DFT results

HfAl2O5 (amorphous), one Kr atom, most favorable site in one cell, center to nearest glass atom 0.72 Å before insertion, shortest contact after insertion 2.63 Å for Kr–O
functional: rev-vdW-DF2 on r2SCAN+rVV10 geometries
remark: not checked against measurements; a learned potential made the glass; bonds of the glass change; counted from a lower form of the glass
solution energy (from the free gas, negative if bound): 2.68 eV

a-InZnO (In:Zn = 5:1), O atom (bonded to 4 In; 3.47 Å from the defect) at an O vacancy with one H 2.1 Å away (charge -1; as H on metal; the missing O was bonded to 3 In; the metals nearest to the vacant site are In at 1.7 Å, In at 1.8 Å, In at 2.2 Å, In at 3.6 Å and In at 3.9 Å)
functional: LAK on r2SCAN geometries
remark: such values missed their lab check; a learned potential made the glass; the structure isn't a minimum in HSE06; metals trap two of the electrons, and in HSE06 such forms are almost never as stable as charge +1
quadrupole coupling C_Q of ¹⁷O: 3.33 MHz

MeCp-covered Rh(100), cell cross-section 1.82 nm^2
functional: rev-vdW-DF2
work function (2.2 per nm²): 3.83 eV
mean Bader charge per adsorbate (2.2 per nm²): -0.27 e
work function (2.8 per nm²): 3.71 eV
mean Bader charge per adsorbate (2.8 per nm²): -0.31 e

beta-gallium oxide, Zn(Ga)–H(i) complex, charge +1, spin 1/2, on the Ga site with 4 O at a mean 1.84 Å, about C1 symmetry, nucleus: O with 2 Ga at 1.91 to 2.04 Å and 1 Zn at 2.01 Å, with the most spin
functional: r2SCAN on HSE06 geometries
quadrupole coupling eQVzz/h of ¹⁷O: -7.76 MHz
net spin on the atom (in its Voronoi cell): 0.635 electrons

C_Si near the 4H-SiC(1-100)/SiO2 interface, interface 2, site 0.3 Å inside 4H-SiC, with 3 C and 1 O nearest neighbours bonded
functional: HSE06 hybrid DFT
remark: one site in one model; one charge is only metastable; this method missed its lab check
transition level above valence band of 4H-SiC (0/-1): 3.60 eV
transition level below conduction band of 4H-SiC (0/-1): -0.46 eV
transition level above valence band of amorphous SiO2 (0/-1): 6.09 eV
transition level below conduction band of amorphous SiO2 (0/-1): 1.38 eV
transition level above valence band of 4H-SiC (0/-2): 3.54 eV
transition level below conduction band of 4H-SiC (0/-2): -0.41 eV

amorphous In-Ga-Zn oxide (In:Ga:Zn = 5:1:3), mean spectrum of 8 random O atoms, defect-free, quenched sample 6, 1 eV broadening, energy scale calibrated to ZnO's measured peak
functional: r2SCAN with a full core hole
remark: such values missed their lab check; a learned potential made the glass
onset of the O K-edge absorption (where the cross-section reaches 0.25 Mb): 531.69 eV
centroid of the O K-edge absorption (over 528 to 548 eV): 538.51 eV
peak energy of the O K-edge absorption (1st of 2 peaks): 534.1 eV
peak energy of the O K-edge absorption (2nd of 2 peaks): 537.6 eV

gaseous LaEt2(NH2)⁺, doublet, cation of: amidodiethyllanthanum
functional: ωB97X-D3(BJ)
zero-point energy: 4.040 eV

baddeleyite (zirconia), N(O)–Nb(Zr) complex, ground-state configuration in each charge state
functional: HSE06 hybrid DFT
remark: its two charges lie on unlike sites or axes; not checked against measurements
transition level above valence band (0/-1): 4.29 eV
pressure coefficient of the transition level's height above the valence band (0/-1): 17 meV/GPa
pressure coefficient of the transition level's depth below the conduction band (0/-1): -20 meV/GPa

rhombohedral LaAlO3 (R-3c), Co on Al's site, net spin 0 μB at charge 0 and 1 μB at charge -1, in a metastable form at charge -1
functional: r2SCAN meta-GGA
remark: a lower electronic state was found; such values missed their lab check
emission width at 0 K (hole capture at charge -1): 0.59 eV

the reaction Ru(tmm)* → Ru* + tmm* on Al/Ru-terminated RuAl(110), tmm: trimethylenemethane
functional: RPBE//rev-vdW-DF2
activation barrier from the adsorbed reactant: 0.91 eV

reaction of OH⁻(aq) with the low-k SiOCH model cluster Si(CH3)F2-OSiH3 that cleaves the Si–O bond, associative pathway, 3 additional explicit waters, etchant concentration 1 mol/L
functional: r2SCAN-D4/SMD//B3LYP-D4
remark: this method missed its lab check
Gibbs energy of the reactant complex relative to the separated reactants (25 °C): 34.0 kJ/mol
Gibbs energy of the first transition state relative to the separated reactants (Si-O forms and H transfer, 25 °C): 32.7 kJ/mol
Gibbs energy of the intermediate relative to the separated reactants (adduct, 25 °C): -25.8 kJ/mol
Gibbs energy of the second transition state relative to the separated reactants (Si-O breaks, 25 °C): 14.7 kJ/mol
Gibbs energy of the product complex relative to the separated reactants (25 °C): -19.4 kJ/mol

isolated slab with 8 metal-atom layers built from bulk P42/nmc HfO2 in the (110) orientation, hkl for a 3.6 × 3.6 × 5.2 Å cell, adsorbate-free, in-plane cell optimized, areas quoted as cleaved
functional: r2SCAN+rVV10
remark: not checked against measurements
effective coordination number in cation layer 7 (counted from the face with the higher vacuum level): 6.3
effective coordination number in cation layer 8 (counted from the face with the higher vacuum level): 4.8

the reaction Mo(cyclo[CCHCHCHCH])* → Mo* + cyclo[CCHCHCHCH]* on Mo/N-terminated β-Mo2N(001)
functional: optB88-vdW//rev-vdW-DF2
remark: this method puts whole depositions too far uphill
reaction energy (each species adsorbed separately): 0.58 eV

α-Al2O3 (R-3c), F on O's site next to F on O's site, charge -1, spin 1/2, about C1 symmetry
functional: DD-PBE0 on HSE06 geometries
remark: this charge is never the stable one
net spin on all the Al atoms: 0.66 electrons
net spin on all the F atoms: 0.05 electrons
net spin on all the O atoms: 0.28 electrons

reaction CoCp(CO)2* → Co(cyclo[CCHCHCHCH])(CO)2* + H* on Co/Si-terminated CoSi(100) precovered with 5.1 CH3 per nm², cell cross-section 1.56 nm^2
functional: harmonic transition-state theory on RPBE//rev-vdW-DF2
remark: may be too fast, as any rise to the separated fragments isn't counted; the reactant is unbound in this method, so this means little
log10 of the forward rate constant in s⁻¹ (200 °C): 9.4
log10 of the forward rate constant in s⁻¹ (300 °C): 10.0
log10 of the forward rate constant in s⁻¹ (400 °C): 10.4

reaction Al(CH3CH(CH2)CH3)2(dmap)* → Al(CH3CH(CH2)CH3)2* + dmap* on Al-terminated Ni2Al3(10-11), dmap: 1-dimethylamino-2-propoxide
functional: harmonic transition-state theory on optB88-vdW//rev-vdW-DF2
remark: the same calculation in rev-vdW-DF2 missed its lab check on barriers
log10 of the forward rate constant in s⁻¹ (200 °C): 6.8
log10 of the forward rate constant in s⁻¹ (300 °C): 8.0
log10 of the forward rate constant in s⁻¹ (400 °C): 8.8
log10 of the backward rate constant in s⁻¹ (300 °C, per site at unit coverages): 5.2
log10 of the reaction probability per collision from the gas (300 °C): 0.0

F-43m BAs containing 5.7×10²⁰ cm⁻³ of S_As defects (1.56% of As sites), periodically doped with neutral impurities, r2SCAN cell parameters from before doping, excluding SOC
functional: HSE06 on r2SCAN geometries
remark: this method missed its lab check
calculated change in the band gap (undoped host with as many electrons in jellium): -0.019 eV
optical effective mass (undoped host with as many electrons in jellium): 0.323 m_e
unscreened plasma energy (undoped host with as many electrons in jellium): 1.56 eV

bare h-La2O3(0001), F atom (bonded to Mo, and to La of the surface) of intact adsorbed MoF6, 0.83 nm⁻² coverage
functional: r2SCAN on r2SCAN+rVV10 geometries
remark: partly dissociated, with a bond stretched by over 18%; at best metastable, as a reacted form is lower; a bond of the surface opens; a little less sure, as it converged slowly
Bader charge of F (with the core hole, counting its charge): 0.03 e
adsorbate's gain of Bader electrons with the core hole (which overstates the charge transfer): 0.24

cleavage of the Si–H bond in Si(SiH3)2(OH)-H (Si cluster model) by aqueous OH⁻, associative pathway, 3 additional explicit waters, etchant concentration 1 mol/L
functional: LC-ωPBE-D3(BJ)/SMD//B3LYP-D4
remark: this method missed its lab check; no saddle was found, so a constrained structure stands in for it
Gibbs energy of the first transition state relative to the separated reactants (Si-O forms, 25 °C): 37.3 kJ/mol
Gibbs energy of the second transition state relative to the separated reactants (Si-H breaks, 25 °C): 46.1 kJ/mol

β-Si3N4(10-10) with 4.5 NH2 and 4.5 NH per nm², etch step (*N)2SiF2 + HF(g) + HF(g) → (*N)SiF3 + *NH + HF(g) (HF breaking the Si-N back bond, with a second HF as the proton's relay; once the site has reacted with 1 HF), 1.32 nm² cell
functional: transition-state theory on HSE06-D3(BJ)//r2SCAN+rVV10 with a ωB97M-V cluster correction
remark: r2SCAN+rVV10 missed its lab check on barriers; a higher saddle may lie on the way; a proton is already shared or passed in the adsorbed state
log10 of the rate constant of crossing the barrier in s⁻¹ (from the adsorbed state, 25 °C): -22.0
log10 of the rate constant of crossing the barrier in s⁻¹ (from the adsorbed state, 250 °C): -7.1
log10 of the rate constant of crossing the barrier in s⁻¹ (from the adsorbed state, 600 °C): 0.8

a-InGaO (In:Ga = 1:5), Ga atom (bonded to 5 O; 3.80 Å from the defect) at interstitial H (charge -1; as a hydroxyl; nearest metals Ga at 2.6 Å, In at 2.7 Å, Ga at 2.8 Å, Ga at 2.9 Å and Ga at 3.2 Å)
functional: r2SCAN meta-GGA
remark: such values missed their lab check; a learned potential made the glass; metals trap two of the electrons, and in HSE06 such forms are almost never as stable as charge +1; includes a lasting rearrangement of the glass
quadrupole coupling C_Q of ⁷¹Ga: -9.6 MHz
field-gradient asymmetry η: 0.72

wurtzite AlN (P63mc), Ge on Al's site next to Hf on Al's site, charge +1, spin 1/2, about C1 symmetry, nucleus: N with 2 Al at 1.87 to 1.88 Å, 1 Ge at 1.94 Å and 1 Hf at 2.05 Å, 1.94 Å from the atom with the most spin
functional: HSE06 hybrid DFT
remark: this charge is never the stable one; the sign means little, as η is near 1
quadrupole coupling eQVzz/h of ¹⁴N: 1.72 MHz
field-gradient asymmetry η: 0.96

a-SiO2 with OH coverage of 4.1 nm⁻², Si atom (in a molecule with no bond to the surface; bonded to O and 3 C) of intact adsorbed SiMe3(OH), 0.69 nm⁻² coverage
functional: HSE06 ΔSCF on r2SCAN+rVV10 geometries
remark: its lab check passed, but had no case like this; one small patch, and a learned potential made the glass; the surface is metastable, as it has a lower form
core-level Si 2p3/2 binding energy (from the vacuum level of the adsorbate-free surface, calibrated to one measured line): 106.21 eV
core-level Si 2p3/2 binding-energy shift (relative to the substrate's own line): -2.70 eV

bare MgO(100), one impact of a neutral 35 eV Ar atom, incident along the normal, aimed at a point 0.1 Å from the highest Mg atom, on a line that passes 0.10 Å from Mg at the top and 0.09 Å from O 2.1 Å below the top, slab at 0 K, at the moment of the greatest force on the projectile
functional: r2SCAN molecular dynamics
remark: one trajectory, not a mean
force on the projectile: 59.2 eV/Å
distance from the projectile to the nearest Mg atom: 1.43 Å
depth of the projectile (below the host's highest atom, negative above it): -1.20 Å